Simulation summary

| Crystal | Theory | Remark | Energy of the singlet relative to the triplet [kJ/mol] |
|---|---|---|---|
| gaseous MoCpCl3 | PW6B95-D3(BJ)//ωB97X-D3(BJ) | the singlet is spin-contaminated, so the true gap may be twice this | 27.9 |
| gaseous Mo((CH3)3CNH)I3 | PBE0-D3(BJ)//ωB97X-D3(BJ) | the singlet is spin-contaminated, so the true gap may be twice this | 31.3 |
| gaseous Ni(CH3N(CH3)NH)Cl | PBE0-D3(BJ)//ωB97X-D3(BJ) | a ground state's spin is unsure | 3.2 |